Computed values

1. α-cristobalite SiO2(101) with 4.9 single silanols per nm², loss peak (mostly the O-H stretch of hydrogen-bonded OH bonded to Si; the higher in wavenumber of 2 such) in the infrared difference spectrum (after less before, reacting groups only, field normal to the surface, 20 cm-1 line width) of the step Hf-O-H* + GaMe3 → Hf-O-GaMe2* + CH4 (earlier: HfCl4 binds at O-H and loses Cl as HCl, then H2O replaces the grafted group's Cl with OH, releasing HCl (three times)), 1.6 nm² cell: r²SCAN+rVV10 (remark: such values missed their lab check in r2SCAN+rVV10; the product may have lower forms) harmonic wavenumber 3359 cm-1